Simulation summary

amorphous In-Ga-Zn-O (In:Ga:Zn = 1:3:6), O atom (bonded to 1 Ga and 2 Zn at 1.83 to 1.98 Å), undefected host, quenched structure no. 4
functional: HSE06 on r2SCAN geometries
remark: such values missed their lab check; a learned potential made the glass
NQCC C_Q for ¹⁷O: 5.95 MHz

wurtzite Zn0.67Mg0.33O with Sn on 4.17% of the cation sites and compensating vacancies on 4.17% of the cation sites, stress-free, one quasi-random Zn28Mg16Sn2O48 cell
functional: r2SCAN meta-GGA
remark: the same calculation in r2SCAN+rVV10 missed its lab check
ion-clamped dielectric constant perpendicular to c: 3.61
optical dielectric constant along the c-axis: 3.70